When Si on Ga's site next to a vacancy of Ga in zinc-blende GaP [F-43m] (charge -2, Cs symmetry) is calculated with r2SCAN, the average distance between the defect Si and its 4 neighbouring P atoms in a supercell of 64 lattice sites sampled at a single k-point is 2.284 Å and the total magnetic moment (spin contribution) is 0 Bohr magnetons.